compound  case  method  remark  result
reaction Ru(Cp)* → Ru(cyclo[CCHCHCHCH])* + H* on Ru(0001) precovered with 3.9 O per nm²  periodic surface cell of 1.02 square nanometres  r2SCAN+rVV10//rev-vdW-DF2  the same calculation in rev-vdW-DF2 missed its lab check on clean surfaces' barriers  activation barrier from the adsorbed reactant 0.97 eV; reverse activation barrier from the separately adsorbed products 0.39 eV; energy of the transition state less that on the clean surface, both relative to the gas 0.62 eV
reaction cyclo[CH(Si)CHCHCHCH]* → (Cp)* + Si* on Si-terminated hexagonal MoSi2(10-11)  -  RPBE//rev-vdW-DF2  -  activation barrier from the adsorbed reactant 1.02 eV